First-principles data

At the DFT-PBEsol level, the band of the O-H stretch of hydrogen-bonded OH bonded to Hf and Si (one mode per cell) at the reacting site before the step O-HfCl3* + MeOH → O-HfCl2(OMe)* + HCl (earlier: HfCl4 binds at O-H and loses Cl as HCl) on α-cristobalite SiO2(101) surface with 4.9 single silanol groups per nm² (cell area 1.6 nm²) shows a bond length averaged over the stretching bonds of 0.998 angstrom.